Calculated properties

compound & symmetry & case & functional & result \\
\hline
(101) MnCo3Al2 surface & P4/mmm & 5.4 Å thick film & DFT-PBEsol & surface energy γ 2.96 J/m2 \\
Ag4Zn5 & I4/mmm & In-for-Zn substitution (next to 4 Ag and 8 Zn), 1 out of 15 & DFT-HSE06 & D(E) averaged from about 0.4 eV below to about 0.4 eV above EF 0.209 states/eV per atom \\